BF on B/Mo(110) at an B precoverage of 23.2 atoms/nm², simulation cell of 1.12 nm² in the surface plane by rev-vdW-DF2 → shortest B-B bond length at the adsorbate/surface interface 1.91 Å, minimum bond length from adsorbed-species boron to surface molybdenum 2.75 Å, length of the B–F bond in the adsorbed state 1.35 Å
InGaZnO4 (amorphous), O atom (bonded to 3 In and 1 Ga at 1.89 to 2.52 Å), defect-free quenched configuration #1 by LAK on r2SCAN geometries (remark: such values missed their lab check; a learned potential made the glass) → ¹⁷O C_Q 3.20 MHz
O-site F dopant in amorphous InGaZnO (In/Ga/Zn = 3/1/1), at the oxygen site bound to zinc at 2.00 and 2.06 Å and to indium at 2.12 and 2.21 Å prior to defect formation by DD-PBE0 (remark: a learned potential made the glass; not checked against measurements; one site in one model) → transition level ε(-/+) measured down from the CBM -0.58 eV
single substitutional Cl impurity in the surface plane of Ru(0001), chlorine relaxes away from the ideal site by RPBE on rescaled rev-vdW-DF2 geometries (remark: the same calculation in rev-vdW-DF2 missed its lab check on pure metals) → incorporation energy of Cl in place of Ru (Cl supplied by gaseous HCl minus ½ H2, displaced atom going to crystalline Ru) 0.14 eV, energy of the impurity at this site relative to the same kind of site 4.2 Å deep (negative means more stable here) -4.69 eV
Ir on Ru's site in amorphous Ru50Ti50, mean over sites by r²SCAN (remark: not checked against measurements; a learned potential made the glass; sites were chosen for an easy hop of the host's atom) → Eb(solute–V_Ru), neighbouring pair, positive for attraction 0.16 eV, Em (hop into adjacent Ru vacancy) 0.70 eV
alpha-quartz silicon(IV) oxide, point defect Na_Si by G₀W₀@r2SCAN + r2SCAN relaxation energies (remark: the host's gap may be too narrow; the carriers probably lie mostly on the host's atoms; not converged with the cell's size; not checked against measurements) → transition level ε(0/+) measured from the VBM 4.01 eV, acceptor ionization energy (-/0) 3.94 eV
monoclinic β-Ga2O3 (C2/m) with 8.33% of the Ga atoms replaced by W (3.2×10²¹ cm⁻³), neutral dopant in a periodic supercell, site coordinated by 6 O, undoped r2SCAN lattice parameters, Cs site symmetry, without SOC by LAK on r2SCAN geometries (remark: not checked against measurements; one dopant per cell can't show mixed charge states) → host-band free-carrier density normalised to the dopant density 0.00
the gas-phase dissociative ionization e⁻ + MoO2Cl(NEt2) → MoOCl(NEt2) + O⁺ + 2 e⁻ by B2GP-PLYP-D3(BJ)//ωB97X-D3(BJ) (remark: not checked against measurements; a ground state's spin is unsure) → thermodynamic energy threshold E_thr at 0 K 20.54 eV
gas-phase reaction Se(OiPr)2 → Se(OH)(OiPr) + propene by r2SCAN-D4//PBE0-D3(BJ) (remark: not checked against measurements) → ΔH‡ (298 K), one step 197.4 kJ/mol
amorphous Si3N4 with surface densities of 4.3 NH2 and 4.3 NH per nm², reaction N-H* + SnCl4 → N-SnCl3* + HCl, lateral cell area: 1.16 nm² by r2SCAN+rVV10 (remark: its edge-sharing tetrahedra may be unusually reactive; one patch of a glass that a learned potential made; the slab has a lower form) → interatomic distance across the newly formed Sn–N bond in the relaxed product 2.05 Å
gas-phase dissociation Ru(allyl)(CO)2 → Ru(CO)2 + allyl by r2SCAN-D4//ωB97X-D3(BJ) (remark: not checked against measurements) → 0 K bond dissociation energy 3.03 eV
gas-phase dissociative electron attachment e⁻ + ScCl2(SMe) → ScCl(SMe) + Cl⁻ by PBE0-D3(BJ)//ωB97X-D3(BJ) (remark: not checked against measurements) → thermodynamic energy threshold E_thr at 0 K 1.77 eV
the reaction cyclo[CH(SiH)CHCHCHCH]* → cyclo[CH(Si)CHCHCHCH]* + H* on Si-terminated hexagonal MoSi2(10-11) by harmonic transition-state theory on optB88-vdW//rev-vdW-DF2 (remark: the same calculation in rev-vdW-DF2 missed its lab check on barriers) → log10 of the forward rate coefficient in s⁻¹ at 200 °C 11.4, log10 of the forward rate coefficient in s⁻¹ at 300 °C 11.7, log10 of the forward rate coefficient in s⁻¹ at 400 °C 11.8, log10 kb (s⁻¹ per site, unit coverages) at 300 °C 7.6
reaction Co(iPr-dad)2(g) + 2 SiH2I2(g) → CoSi2(s) + 3 CH3CCH(g) + 2 CH3CN(g) + 1/2 C2H4(g) + 2 HCN(g) + 5 H2(g) + 4 HI(g), iPr-dad: 1,4-diisopropyl-1,4-diazabutadiene by RPBE//rev-vdW-DF2 (remark: this method missed its lab check, putting depositions too far uphill) → reaction energy without zero-point or thermal corrections 11.07 eV, reaction free energy ΔG(T = 200 °C, pi = 1 bar for each gas) -0.39 eV, reaction free energy ΔG(T = 300 °C, pi = 1 bar for each gas) -2.39 eV, reaction free energy ΔG(T = 400 °C, pi = 1 bar for each gas) -4.39 eV
initially bare Si0.5Ge0.5(100), with buckled dimers (p(2×2)), after adsorbing 6.5 Br per nm², lateral cell area of 1.23 nm² by HSE06//r2SCAN+rVV10 (remark: one random arrangement of the alloy; r2SCAN+rVV10 missed its lab check on level shifts) → change in vacuum level on surface modification, aligned to the potential in the slab interior 0.87 eV
4H-carborundum, point defect F_C, 4H, C(h) site, q = +3 by HSE06 (remark: rough, as a distortion around the defect is nearly unstable) → minimum principal value of the onsite force-constant tensor Φii of the fluorine atom 3.2 eV/Å², F self-force constant in the principal direction of intermediate stiffness 3.5 eV/Å², on-site force constant of F along the stiffest direction 4.3 eV/Å²